First-principles data

We ran r2SCAN meta-GGA on Ca8Pd2Ga (Cm) and found that its EFG Vzz (Pd) is -3.39 ×10²¹ V/m², its ηQ(Pd) is 0.35, its modulus of the palladium nuclear quadrupole coupling e²Qq/h is 54.0 MHz, its highest Pd NQR frequency is 15.8 MHz, its EFG Vzz (Ga) is 2.60 ×10²¹ V/m² and its ηQ(Ga) is 0.61.

When Mn₂SnS₆ (C2/m) is calculated with r2SCAN+rVV10, the EFG Vzz (Mn) is -0.50 ×10²¹ V/m², the ηQ(Mn) is 0.88, the modulus of the manganese nuclear quadrupole coupling e²Qq/h is 4.02 MHz, the highest Mn NQR frequency is 1.08 MHz, the EFG Vzz (Sn) is 3.43 ×10²¹ V/m² and the ηQ(Sn) is 0.25.

When VWCoIr (Pmmm) is calculated with r2SCAN meta-GGA, the EFG Vzz (Co) is 2.49 ×10²¹ V/m², the ηQ(Co) is 0.34, the modulus of the cobalt nuclear quadrupole coupling e²Qq/h is 25.3 MHz and the highest Co NQR frequency is 5.35 MHz.

We ran r2SCAN meta-GGA on ZnGa2S4 (P-42m) and found that its EFG Vzz (Zn) is -1.43 ×10²¹ V/m², its ηQ(Zn) is 0.00, its modulus of the zinc nuclear quadrupole coupling e²Qq/h is 4.22 MHz, its highest Zn NQR frequency is 1.27 MHz, its EFG Vzz (Ga) is 0.48 ×10²¹ V/m² and its ηQ(Ga) is 0.27.

We ran r2SCAN meta-GGA on Sc₃Au₄Zn₂ (Amm2) and found that its EFG Vzz (Zn) is 2.09 ×10²¹ V/m², its ηQ(Zn) is 0.65, its modulus of the zinc nuclear quadrupole coupling e²Qq/h is 6.16 MHz and its highest Zn NQR frequency is 1.73 MHz.

When La2ScZrAs4 (P2/m) is calculated with r2SCAN meta-GGA, the EFG Vzz (Sc) is 0.42 ×10²¹ V/m², the ηQ(Sc) is 0.71, the modulus of the scandium nuclear quadrupole coupling e²Qq/h is 2.25 MHz, the highest Sc NQR frequency is 0.457 MHz, the EFG Vzz (Zr) is 1.25 ×10²¹ V/m² and the ηQ(Zr) is 0.40.

When AcMg₂NbN₄ (Pmn2₁) is calculated with r2SCAN meta-GGA, the EFG Vzz (Mg) is 0.89 ×10²¹ V/m², the ηQ(Mg) is 0.57, the modulus of the magnesium nuclear quadrupole coupling e²Qq/h is 4.29 MHz, the highest Mg NQR frequency is 1.22 MHz, the EFG Vzz (Ac) is 23.3 ×10²¹ V/m² and the ηQ(Ac) is 0.26.

We ran r2SCAN+rVV10 on EuIn₂As₂ (P6₃/mmc) and found that its EFG Vzz (Eu) is 2.89 ×10²¹ V/m², its ηQ(Eu) is 0.00, its modulus of the europium nuclear quadrupole coupling e²Qq/h is 63.0 MHz, its highest Eu NQR frequency is 18.9 MHz, its EFG Vzz (In) is -10.1 ×10²¹ V/m² and its ηQ(In) is 0.00.

When Sr4Al6O12Te (I-43m) is calculated with r2SCAN meta-GGA, the EFG Vzz (Te) is 0.00 ×10²¹ V/m².

When LuRhGe (Pnma) is calculated with r2SCAN meta-GGA, the EFG Vzz (Ge) is 3.92 ×10²¹ V/m², the ηQ(Ge) is 0.58, the modulus of the germanium nuclear quadrupole coupling e²Qq/h is 18.6 MHz and the highest Ge NQR frequency is 3.01 MHz.

We ran r2SCAN meta-GGA on Y2Fe2RhIr2B4 (Fmmm) and found that its EFG Vzz (Y) is 7.68 ×10²¹ V/m², its ηQ(Y) is 0.89, its EFG Vzz (Fe) is -7.89 ×10²¹ V/m², its ηQ(Fe) is 0.37, its EFG Vzz (Rh) is 6.18 ×10²¹ V/m² and its ηQ(Rh) is 0.54.

We ran r2SCAN meta-GGA on CrMnZn (Imm2) and found that its EFG Vzz (Cr) is -1.53 ×10²¹ V/m², its ηQ(Cr) is 0.11, its modulus of the chromium nuclear quadrupole coupling e²Qq/h is 5.55 MHz, its highest Cr NQR frequency is 2.78 MHz, its EFG Vzz (Mn) is -1.36 ×10²¹ V/m² and its ηQ(Mn) is 0.61.

When CsWH₂F₈ (P-1) is calculated with r2SCAN+U, the EFG Vzz (H) is 3.59 ×10²¹ V/m², the ηQ(H) is 0.01, the modulus of the hydrogen nuclear quadrupole coupling e²Qq/h is 0.248 MHz and the highest H NQR frequency is 0.186 MHz.

We ran r2SCAN meta-GGA on FrCs8 (I4/mmm) and found that its EFG Vzz (Fr) is 0.99 ×10²¹ V/m² and its ηQ(Fr) is 0.00.

When ordered Mg₀.₇₅Cd₀.₂₅Te (P-4m2) is calculated with r2SCAN+rVV10, the EFG Vzz (Cd) is -0.67 ×10²¹ V/m² and the ηQ(Cd) is 0.00.

We ran r2SCAN+U on K2NiF4-type SrLaCoO₄ (I4mm) and found that its EFG Vzz (Sr) is -2.16 ×10²¹ V/m², its ηQ(Sr) is 0.00, its modulus of the strontium nuclear quadrupole coupling e²Qq/h is 15.9 MHz, its highest Sr NQR frequency is 2.65 MHz, its EFG Vzz (La) is -8.43 ×10²¹ V/m² and its ηQ(La) is 0.00.

When Tl₂TmF₅ (Immm) is calculated with r2SCAN meta-GGA, the EFG Vzz (Tl) is -0.71 ×10²¹ V/m² and the ηQ(Tl) is 0.70.

When Sc₄Se₃S₂ (C2/m) is calculated with r2SCAN meta-GGA, the EFG Vzz (S) is -0.59 ×10²¹ V/m², the ηQ(S) is 0.65, the modulus of the sulfur nuclear quadrupole coupling e²Qq/h is 0.982 MHz and the highest S NQR frequency is 0.525 MHz.

We ran r2SCAN meta-GGA on CaRh₄Ga₂Si (R-3m) and found that its EFG Vzz (Ca) is -3.24 ×10²¹ V/m², its ηQ(Ca) is 0.00, its modulus of the calcium nuclear quadrupole coupling e²Qq/h is 3.19 MHz, its highest Ca NQR frequency is 0.684 MHz, its EFG Vzz (Ga) is 7.26 ×10²¹ V/m² and its ηQ(Ga) is 0.00.

We ran r2SCAN+rVV10 on AgIn₁₂Bi₆ (R-3) and found that its EFG Vzz (Bi) is 17.2 ×10²¹ V/m², its ηQ(Bi) is 0.84, its modulus of the bismuth nuclear quadrupole coupling e²Qq/h is 176 MHz and its highest Bi NQR frequency is 27.5 MHz.

We ran r2SCAN meta-GGA on MnNbPdSe₄ (Cm) and found that its EFG Vzz (Mn) is -2.51 ×10²¹ V/m², its ηQ(Mn) is 0.67, its modulus of the manganese nuclear quadrupole coupling e²Qq/h is 20.0 MHz, its highest Mn NQR frequency is 5.60 MHz, its EFG Vzz (Nb) is 7.52 ×10²¹ V/m² and its ηQ(Nb) is 0.73.

When Hf₅NbIn₂ (I4/mmm) is calculated with r2SCAN meta-GGA, the EFG Vzz (Nb) is -7.98 ×10²¹ V/m², the ηQ(Nb) is 0.00, the modulus of the niobium nuclear quadrupole coupling e²Qq/h is 61.7 MHz, the highest Nb NQR frequency is 10.3 MHz, the EFG Vzz (In) is -12.7 ×10²¹ V/m² and the ηQ(In) is 0.00.

When Ti₂Ru₃Si (Cmmm) is calculated with r2SCAN meta-GGA, the EFG Vzz (Si) is -0.83 ×10²¹ V/m² and the ηQ(Si) is 0.42.

When BaCdP (C2/m) is calculated with r2SCAN+rVV10, the EFG Vzz (Ba) is -6.44 ×10²¹ V/m², the ηQ(Ba) is 0.52, the modulus of the barium nuclear quadrupole coupling e²Qq/h is 36.7 MHz, the highest Ba NQR frequency is 19.2 MHz, the EFG Vzz (Cd) is 7.00 ×10²¹ V/m² and the ηQ(Cd) is 0.80.

When V₅Si₃B (P6₃/mcm) is calculated with r2SCAN meta-GGA, the EFG Vzz (Si) is -3.56 ×10²¹ V/m², the ηQ(Si) is 0.85, the EFG Vzz (B) is 0.67 ×10²¹ V/m², the ηQ(B) is 0.00, the modulus of the boron nuclear quadrupole coupling e²Qq/h is 0.655 MHz and the highest B NQR frequency is 0.328 MHz.

We ran r2SCAN meta-GGA on CsAsBrF₃ (P-1) and found that its EFG Vzz (Cs) is -2.06 ×10²¹ V/m², its ηQ(Cs) is 0.15, its modulus of the cesium nuclear quadrupole coupling e²Qq/h is 0.171 MHz, its highest Cs NQR frequency is 0.037 MHz, its EFG Vzz (As) is -23.8 ×10²¹ V/m² and its ηQ(As) is 0.09.

When La₂Ag₄Zn₃Ga (P-4m2) is calculated with r2SCAN meta-GGA, the EFG Vzz (La) is 4.87 ×10²¹ V/m², the ηQ(La) is 0.32, the modulus of the lanthanum nuclear quadrupole coupling e²Qq/h is 24.3 MHz, the highest La NQR frequency is 5.14 MHz, the EFG Vzz (Ga) is -4.37 ×10²¹ V/m² and the ηQ(Ga) is 0.00.

We ran r2SCAN meta-GGA on Ni₂AuSn₂Sb₂ (R-3m) and found that its EFG Vzz (Ni) is 0.29 ×10²¹ V/m², its ηQ(Ni) is 0.00, its modulus of the nickel nuclear quadrupole coupling e²Qq/h is 1.12 MHz, its highest Ni NQR frequency is 0.558 MHz, its EFG Vzz (Sn) is 7.60 ×10²¹ V/m² and its ηQ(Sn) is 0.00.

When BaCoSbO₅ (C2/c) is calculated with r2SCAN+U, the EFG Vzz (Ba) is 19.6 ×10²¹ V/m², the ηQ(Ba) is 0.03, the modulus of the barium nuclear quadrupole coupling e²Qq/h is 112 MHz, the highest Ba NQR frequency is 55.8 MHz, the EFG Vzz (Co) is -15.0 ×10²¹ V/m² and the ηQ(Co) is 0.59.

When CsAuBr₆ (P-1) is calculated with r2SCAN+rVV10, the EFG Vzz (Cs) is -4.80 ×10²¹ V/m², the ηQ(Cs) is 0.28, the modulus of the cesium nuclear quadrupole coupling e²Qq/h is 0.398 MHz and the highest Cs NQR frequency is 0.085 MHz.

When Ti2Rh2Zn (Immm) is calculated with r2SCAN meta-GGA, the EFG Vzz (Zn) is 9.29 ×10²¹ V/m², the ηQ(Zn) is 0.77, the modulus of the zinc nuclear quadrupole coupling e²Qq/h is 27.4 MHz and the highest Zn NQR frequency is 7.53 MHz.

When Zr₄FeGa (P4/mcc) is calculated with r2SCAN meta-GGA, the EFG Vzz (Ga) is 6.72 ×10²¹ V/m², the ηQ(Ga) is 0.00, the modulus of the gallium nuclear quadrupole coupling e²Qq/h is 27.8 MHz and the highest Ga NQR frequency is 13.9 MHz.